{"compound": "BaSrPt2Al3", "space_group": "Cm", "method": "HSE06", "cell volume per atom [Å^3/atom]": 23.2}